We ran a mean-field microkinetic model on RPBE//rev-vdW-DF2 (worse than guessing on published processes) on thermal ALD of PtSi on Si-terminated PtSi(011) (axes b < a < c) from Pt(CH3)2(cod), then SiHCl3, then H2 (doses: 10 Pa for 2 s then 100 Pa for 10 s then 100 Pa for 10 s, with 5 s purges, cod: 1,5-cyclooctadiene) (remark: this model missed its lab check; growth from the precursor alone may be false; the model has no sink for the precursor's carbon, so any that stays limits growth; some by-products' volatility is assumed; no growth of PtSi, with solid SiC favoured; that may be false, as this functional puts deposition too far uphill) and found that its net Pt growth per cycle (100 °C) is 0.00 atoms/nm² and its net Si growth per cycle (100 °C) is 0.00 atoms/nm².